DFT results

[r2SCAN] barium tungsten aluminum oxide Ba2WAlO6 (No. 225): electronic DOS in a window of about ±0.4 eV centered on the Fermi energy = 0.460 states/eV per atom
[r²SCAN+rVV10] Pt2S2SeTe (No. 8), Cu_i (q = 0) defect, calculated in a cell of 36 atoms: electronic DOS in a window of about ±0.4 eV centered on the Fermi energy = 0.267 states/eV per atom
[r2SCAN] strontium iridium indium germanide Sr2Ir4InGe3 (No. 21), Si_Ge defect (4-fold site), 1 of 9 replaced: electronic DOS in a window of about ±0.4 eV centered on the Fermi energy = 0.411 states/eV per atom
[r2SCAN] chromium silver zinc selenide Cr4AgZnSe8 (No. 119): electronic DOS in a window of about ±0.4 eV centered on the Fermi energy = 0.302 states/eV per atom, degree of spin polarisation around EF = 49.18 %, largest single-site spin moment (m_max) = 3.028 μB